formula, symmetry, case, theory, result
BiNbC₂, R3m, -, r2SCAN+rVV10, mean electron effective mass 0.41 electron masses
ZrW₂Mo, P2/m, pressurized to 20 GPa, EAM (force field), volume 15.8 Å³ per atom
Nb₃VO₈, P2/m, "(001) plane strained biaxially by -4.5%, remaining dimensions unchanged", SevenNet-0 (machine-learned potential), "energy relative to the unstrained cell 41.95 meV/atom; mean in-plane stress, positive in tension -11.32 GPa"
ZnAl2S4, Fd-3m, +0.8% uniaxial strain along [110], PBE, mean electron effective mass 0.36 electron masses